Simulation summary

crystal	space group	theory	energy of formation [eV per atom]
Ca3FeMg3P4	P63mc, #186	PBE	-0.74